- orthorhombic Ag1 Bi1 [No. 63], on the lattice of AgSn: DFT (PBEsol) density of states N(E) averaged over approximately E_F ± 0.2 eV 0.371 states/eV per atom, mean carrier speed at the Fermi energy 10.61 10⁵ m/s
- Mg2Ni3Si Laves phase, -3% uniaxial strain along [0001]: DFT (PBEsol) density of states N(E) averaged over approximately E_F ± 0.2 eV 0.350 states/eV per atom, E(ε) − E(0) 9.335 meV per atom, stress along the uniaxial loading direction (positive for tension) -7.747 GPa
- tetragonal As1 Cr1 Ni6 [No. 123], on the lattice of CrNi6Sb: DFT (PBEsol) density of states N(E) averaged over approximately E_F ± 0.2 eV 1.183 states/eV per atom, spin polarisation of the electronic states near the Fermi level 43.39 %, largest local spin magnetic moment μ_spin 2.090 μ_B
- cubic Ir1 Re3 [No. 221], +1% biaxial strain in the (001) plane: LDA+SOC density of states N(E) averaged over approximately E_F ± 0.2 eV 0.747 states/eV per atom, mean carrier speed at the Fermi energy 5.244 10⁵ m/s
- hexagonal Ga1 Mg1 Pt1 [No. 187]: HSE06 hybrid DFT density of states N(E) averaged over approximately E_F ± 0.2 eV 0.217 states/eV per atom, mean carrier speed at the Fermi energy 10.81 10⁵ m/s
- hexagonal Ga1 N2 Ni1 Zr4 [No. 187]: BEEF-vdW density of states N(E) averaged over approximately E_F ± 0.2 eV 0.711 states/eV per atom
- tetragonal Cu1 Pt1 W1 [No. 107]: vdW-DF-cx density of states N(E) averaged over approximately E_F ± 0.2 eV 0.480 states/eV per atom, mean carrier speed at the Fermi energy 4.569 10⁵ m/s
- IrRhSi2 [P21/m], +1% biaxial strain in the (010) plane: DFT (PBEsol) (remark: doubtful: the average over energy may be far from the value at the Fermi level itself, and can even change the other way) density of states N(E) averaged over approximately E_F ± 0.2 eV 0.324 states/eV per atom
- NaCl-type InSe: r2SCAN meta-GGA density of states N(E) averaged over approximately E_F ± 0.2 eV 0.489 states/eV per atom, mean carrier speed at the Fermi energy 8.343 10⁵ m/s
- trigonal Hf1 Pt2 Se3 Te3 [No. 156]: rVV10 density of states N(E) averaged over approximately E_F ± 0.2 eV 0.302 states/eV per atom, arithmetic mean of the Voigt and Reuss shear moduli 25.49 GPa, VRH Young's modulus 64.03 GPa, elastic stiffness constant C11 117.7 GPa, elastic stiffness constant C12 34.25 GPa, elastic stiffness constant C13 25.74 GPa
- monoclinic Ir2 Pb7 Sn1 [No. 8], +0.5% biaxial strain in the (001) plane: DFT (PBEsol) density of states N(E) averaged over approximately E_F ± 0.2 eV 0.441 states/eV per atom, E(ε) − E(0) 0.592 meV per atom, average in-plane stress (tensile positive) 0.696 GPa
- Zr8W [I4/mmm]: HSE06 hybrid DFT density of states N(E) averaged over approximately E_F ± 0.2 eV 1.262 states/eV per atom
- tetragonal Cu1 In4 Pd5 [No. 123]: DFT (PBEsol) density of states N(E) averaged over approximately E_F ± 0.2 eV 0.367 states/eV per atom
- TiCu2Al [Fm-3m]: DFT (PBEsol) density of states N(E) averaged over approximately E_F ± 0.2 eV 0.419 states/eV per atom, mean carrier speed at the Fermi energy 5.010 10⁵ m/s
- tetragonal Ir1 Ni2 Ta1 [No. 123], on the lattice of TaCoNi2: BLYP density of states N(E) averaged over approximately E_F ± 0.2 eV 0.286 states/eV per atom, mean carrier speed at the Fermi energy 3.047 10⁵ m/s, largest local spin magnetic moment μ_spin 0.000 μ_B
- hexagonal C1 Nb2 V1 [No. 194]: rSCAN density of states N(E) averaged over approximately E_F ± 0.2 eV 0.612 states/eV per atom, spin polarisation of the electronic states near the Fermi level 30.46 %, largest local spin magnetic moment μ_spin 1.746 μ_B